SevenNet-l3i5 (machine-learned potential) gives In3LiP2Te2 (P-4m2, #115) a lowest optical phonon at the zone centre (negative if imaginary) of 40.90 cm⁻¹. PET-OMat-S (machine-learned potential) gives Nb2P3 (C2/m, #12) a lowest optical phonon at the zone centre (negative if imaginary) of 82.81 cm⁻¹. HSE06 predicts that Al2Mg4Y3 (C2/m, #12) has a lowest optical phonon at the zone centre (negative if imaginary) of 67.82 cm⁻¹. SevenNet-0 (machine-learned potential) predicts that Sr3ScPt4 (P4/mmm) has a lowest optical phonon at the zone centre (negative if imaginary) of 26.74 cm⁻¹. PBEsol predicts that In4Sc2Ca (I4/mmm, #139) has a lowest optical phonon at the zone centre (negative if imaginary) of 67.61 cm⁻¹. PBEsol gives ZnCdMg2O4 (P3m1, #156) (+2.4% biaxial strain in the (0001) plane, other dimensions held) a lowest optical phonon at the zone centre (negative if imaginary) of 56.57 cm⁻¹. PET-MAD-S 1.6 (machine-learned potential) gives AgAuTl2Te8 (P-1) a lowest optical phonon at the zone centre (negative if imaginary) of 17.45 cm⁻¹. r²SCAN gives Co3FeSc2 (R-3m, #166) (remark: doubtful) a lowest optical phonon at the zone centre (negative if imaginary) of 169.7 cm⁻¹. r²SCAN gives UCsO3Br (P2_1/m, #11) (+3% uniaxial strain along [010]) a lowest optical phonon at the zone centre (negative if imaginary) of 25.55 cm⁻¹, a mean electronic relative permittivity of 3.405 and a long-wavelength refractive index (mean over directions) of 1.845. MACE-MPA-0 (machine-learned potential) gives Y2MgSiO6 (R-3, #148) a lowest optical phonon at the zone centre (negative if imaginary) of 99.80 cm⁻¹. PET-OMAD-S (machine-learned potential) gives AuKC2N2 (R-3m, #166) a lowest optical phonon at the zone centre (negative if imaginary) of 59.40 cm⁻¹. EAM (force field) gives FePd2Ni (P4/mmm, #123) a lowest optical phonon at the zone centre (negative if imaginary) of 134.9 cm⁻¹.